Computed values

LDA on rescaled PBEsol geometries predicts that a kink in a densely packed, square-faceted step of type A on the (111) facet of cubic platinum (Pt) in Fm-3m (non-reconstructed (659) vicinal model, 9.7 Å between kinks, 9.1 Å terraces) (remark: the same calculation in r2SCAN+rVV10 missed its lab check) has a formation energy per kink of 198 meV, an average distance between independent, thermally generated kinks as estimated at 25 °C of 300 nm, an average distance between independent, thermally generated kinks as estimated at 200 °C of 18 nm and an average distance between independent, thermally generated kinks as estimated at 400 °C of 4.5 nm.